Calculated properties

F/Si(100) at a coverage of 13.5 atoms/nm² (starting from the clean p(2×2) buckled-dimer surface), one impact of a neutral 5 eV F atom, perpendicular incidence, aimed 0.1 Å off the highest Si atom, path 1.30 Å from F (0.8 Å above the top) and 1.50 Å from F (0.6 Å above the top), substrate at 0 K, depths from the host's highest atom, positive downward, negative above
functional: r2SCAN molecular dynamics
remark: the total energy wasn't well conserved; one trajectory, not a mean
E$_{kin}$ of the projectile at 1.2 fs: 5.34 eV
E$_{kin}$ of the projectile at 9.8 fs: 5.34 eV
E$_{kin}$ of the projectile at 18.3 fs: 4.83 eV
E$_{kin}$ of the projectile at 28.9 fs: 1.55 eV
E$_{kin}$ of the projectile at 30.4 fs: 1.29 eV
E$_{kin}$ of the projectile at 41.3 fs: 2.52 eV

bare GaN (10-10) substrate, C atom (bonded to 3 H and N; one of 8 alike) of intact adsorbed Ti(NMe2)4, adsorbed at a surface density of 1.01 × 10¹⁴ per cm²
functional: HSE06 ΔSCF on r2SCAN+rVV10 geometries
remark: not checked against measurements; partly dissociated, with a bond stretched by over 18%
C 1s BE shift, ref. C bonded to 3 H and N in gaseous Ti(NMe2)4, averaged over 8 such atoms: -0.21 eV

isolated Ta adatom on Cu(110) under 3% biaxial tensile strain
functional: transition-state theory on RPBE with r2SCAN+rVV10's prefactor
remark: not checked against measurements; the adatom is metastable, as it's lower once it enters or rearranges the surface
single-path hopping rate in the second most favourable direction at 25 °C: 4.8e-17 s⁻¹
single-path hopping rate in the second most favourable direction at 100 °C: 2.7e-11 s⁻¹
single-path hopping rate in the second most favourable direction at 250 °C: 9.8e-05 s⁻¹
single-path hopping rate in the second most favourable direction at 400 °C: 0.42 s⁻¹

α-alumina in No. 167, Zr atom occupying an Al lattice site complexed with an interstitial H atom, most favourable atomic arrangement for each defect charge
functional: DD-r2SCAN
remark: the pair may not be bound; not checked against measurements
E(2+/0) - E$_{VBM}$: 5.31 eV
pressure coefficient of the (+2/0) transition level relative to the valence band maximum: -10 meV/GPa
pressure coefficient of E$_C$ − ε(+2/0): 60 meV/GPa

gaseous ZrCpH, name: (cyclopentadienyl)hydridozirconium
functional: binary-encounter-Bethe (BEB) theory on G0W0 levels//ωB97X-D3(BJ)
remark: not checked against measurements
total electron-impact ionization cross section Q$_{ion}$(50 eV): 18.3 Å²
total electron-impact ionization cross section Q$_{ion}$(70 eV): 18.7 Å²
total electron-impact ionization cross section Q$_{ion}$(100 eV): 17.7 Å²
total electron-impact ionization cross section Q$_{ion}$(200 eV): 13.6 Å²
total electron-impact ionization cross section Q$_{ion}$(500 eV): 7.84 Å²
total electron-impact ionization cross section Q$_{ion}$(1000 eV): 4.71 Å²

ferroelectric orthorhombic hafnium oxide, Sr atom occupying a Hf lattice site complexed with a Ti atom occupying a Hf lattice site, most favourable atomic arrangement for each defect charge
functional: DD-r2SCAN
remark: the pair may not be bound; the supercell may bias an open shell's anisotropy; not checked against measurements
gradient of formation energy against tensile biaxial strain, (001) plane, charge -3, p-type limit (E$_F$ at VBM): -266 meV/%
formation energy change per unit tensile strain under [100] uniaxial stress, q = -3, E$_F$ at the valence band maximum: -31 meV/%

substrate-free TiO$_2$ film (tetragonal rutile, P42/mnm) with (110) orientation and 6 layers of cations, p(2×1), clean surfaces, 2 substitutional Dy at Ti sites with 1 O vacancy per 38 Å² cell, dopants in the middle of the film
functional: r2SCAN+rVV10
remark: not checked against measurements
solution energy (taking up bixbyite Dy2O3 and giving off rutile TiO2): 0.880 eV per Dy
magnitude of the dopant-induced change in the vacuum potential step across the slab: 0.68 eV

Ge(111), with one H on each top Ge atom, etch step (*Ge)SiH2(OH) + H2O(g) → *GeH + SiH2(OH)2(g) (H2O breaking the last Si-Ge back bond), 1.25 nm² cell
functional: r2SCAN+rVV10
Si-O distance at the transition state (a bond that the reaction forms): 1.83 Å
Ge-H distance at the transition state (a bond that the reaction forms): 2.34 Å
oxygen–hydrogen separation in the transition state for the bond that breaks: 1.00 Å
silicon–germanium separation in the transition state for the bond that breaks: 3.00 Å